Calculated properties

HSE06 gives monoclinic Mn2CoS2O4 [No. 8] a theoretical band gap of 0.00 eV.

HISS predicts that a (100) slab of orthorhombic Rh3GeBi2 [No. 36] (11.6 Å thick layer) has a theoretical band gap of 0.00 eV.